First-principles data

Br-terminated Si(100)-(2×1) (one Br per dimer atom), one impact of a neutral 25 eV Cl atom, θ = 0°, impact point 0.1 Å from the uppermost Si atom, impact parameter 0.77 Å to an Br at +2.1 Å and 0.10 Å to an Si at 0 Å relative to the top, T_s = 0 K, depth positive below the highest host atom, negative above
functional: r2SCAN molecular dynamics
remark: one trajectory, not a mean
ΔE_pot at 31.7 fs: 2.88 eV
ΔE_pot at 40.2 fs: 1.87 eV
ΔE_pot at 66.3 fs: 3.10 eV
ΔE_pot at 96 fs: 8.25 eV
ΔE_pot at 110.3 fs: 10.25 eV
ΔE_pot at 139.1 fs: 10.78 eV